Calculated properties

* InZn₂Nb (P4/mmm): MS-B86bl density of states within about 0.2 eV of the Fermi level 0.234 states/eV per atom, mean Fermi velocity 7.010 10⁵ m/s
* Ge₂SiC (R3m): DFT (PBEsol) density of states within about 0.2 eV of the Fermi level 0.198 states/eV per atom, shear modulus (Hill average) 48.02 GPa, Young's modulus (Hill average) 123.8 GPa, elastic constant C11 141.6 GPa, elastic constant C12 48.13 GPa, elastic constant C13 75.87 GPa
* Cd₂NiC₁₀N₄O₈H₁₄Cl₄ (P-1): DFT (r2SCAN) (remark: doubtful) electron effective mass 5.60 electron masses
* AgFeO₄ (I-4), -0.8% biaxial strain in the (100) plane: DFT (r2SCAN) magnetic moment 0.18 μB per atom
* AlBN₂ (R3m): hybrid DFT (HSE06) (remark: doubtful) hole mass (harmonic mean over directions) 0.639 m_e
* C₄H₅NO₄S (P-1): MACE-MPA-0+D3(BJ) (machine-learned potential) formation energy -0.67 eV per atom
* defect chalcopyrite CdAl2Se4 (I-4), +1.6% biaxial strain in the (001) plane: DFT (LDA) (remark: doubtful) hole mass (harmonic mean over directions) 0.383 m_e
* VTi2Si2C5 (P3m1), on the lattice of NbTi2Si2C5: hybrid DFT (HSE06) density of states within about 0.2 eV of the Fermi level 0.186 states/eV per atom, spin polarisation near the Fermi level 65.57 %, largest spin moment on one atom 0.852 μB